First-principles data

crystal, space group, system, functional, remark, substitutional energy [eV]
LiNbO3-type zinc tin trioxide, "R3c, No. 161", "point defect Nb_Zn, substitution level 1/8", DFT-r2SCAN, -, 0.75
Sc₂Cu₄Ga₃Al, "P-4m2, No. 115", "point defect Ge_Al, substitution level 1/4", DFT-r2SCAN, -, 0.23
V₃C₂, "Cmcm, No. 63", "point defect Fe_V (4-fold site), substitution level 1/18", r2SCAN+rVV10, -, 2.01
Ca₅ZnO₆, "C2/m, No. 12", "point defect Bi_Ca (site 3 of 3), substitution level 1/20", MS1, doubtful: it includes the strain energy of another functional's geometry, 6.40
Zn₂GeSiP₄, "I-4, No. 82", "point defect B_Si, substitution level 1/4", SCAN, doubtful: it includes the strain energy of another functional's geometry, 1.35
dipalladium silicide, "P31m, No. 157", "point defect Al_Pd (4-fold site), substitution level 1/18", PET-OMat-S (machine-learned potential), -, 1.09
Li₇AuN₂, "Cmmm, No. 65", "point defect O_N, substitution level 1/12", DFT-r2SCAN, -, -4.30
IrGe4, P3121, "Ta substituting for Ge (site 2 of 3), 1 in 24", r2SCAN+D3(BJ), -, 0.75
MoN, P63/mmc, "Lu substituting for Mo (site 1 of 2), 1 in 16", optB86b-vdW, doubtful: it includes the strain energy of another functional's geometry, -1.92
Hf₄O, "Pm-3m, No. 221", "point defect Zr_Hf (14-fold site), substitution level 1/32", SevenNet-0 (machine-learned potential), -, -0.16
ZrTiSe₄, "P2/m, No. 10", "point defect Nb_Zr, substitution level 1/4", HSE06+D3(BJ), -, 2.12
Ta₂W, "C2/m, No. 12", "point defect Nb_W, substitution level 1/12", r2SCAN+D3(BJ)-ATM+SOC, doubtful: it includes the strain energy of another functional's geometry, 0.23
Y₆ZnTe₃S₂, "C2/m, No. 12", "point defect Se_S, substitution level 1/6", r2SCAN+SOC, doubtful: it includes the strain energy of another functional's geometry, 0.41
Zr3GeO8, I-42m, "Fe substituting for Ge, 1 in 4", AM05, doubtful: it includes the strain energy of another functional's geometry, 2.26
barium zirconium oxide, "I4/mcm, No. 140", "point defect Cr_Zr, substitution level 1/8", DFT-PBEsol, -, 5.26
Nb₃S₄, "P6₃/m, No. 176", "point defect Ru_Nb, substitution level 1/12", AM05, doubtful: it includes the strain energy of another functional's geometry, 2.31
ScAlN2, C2/m, "Ge substituting for Al (site 3 of 3), 1 in 8", DFT-PBEsol, -, 3.52
L12 AuCu3, Pm-3m, "Zn substituting for Cu, 1 in 24", r2SCAN+rVV10, doubtful, -0.32
6R-tantalum disulphide, "R3m, No. 160", "point defect Hf_Ta (site 1 of 2), substitution level 1/8", r2SCAN+D3(BJ), -, -1.48
trinickel boride, "Cmcm, No. 63", "point defect Zn_Ni (14-fold site), substitution level 1/18", DFT-PBEsol, -, 0.18
chalcopyrite silver aluminum ditelluride, -, "point defect Sc_Ag, substitution level 1/10", DFT-r2SCAN, -, 0.21
PtN₂O₂, "R-3m, No. 166", "point defect Ni_Pt, substitution level 1/7", DFT-HSE06, doubtful: it includes the strain energy of another functional's geometry, -0.16
Hf₅Te₄, "I4/m, No. 87", "point defect I_Te, substitution level 1/12", DFT-HSE06, -, 1.22
Ba₂RhAgN, "P4/mmm, No. 123", "point defect Mn_Ag, substitution level 1/6", DFT-PBEsol, -, 2.47